First-principles data

Within SevenNet-0 (machine-learned potential), Cu<sub>6</sub>Pt<sub>5</sub>Ni<sub>3</sub>Co<sub>2</sub> (space group P1) (P1 ordering, 62% unlike pairs) is found to have an energy relative to the P1 order with 59% unlike pairs of 12.89 meV/atom.